DFT results

AlB₃N₄ (#215) by DFT-HSE06 → theoretical lowest direct bandgap 4.957 eV
SnGe₂Si₃N₈ (#6), at 10 GPa by DFT-PBEsol → theoretical energy gap 2.51 eV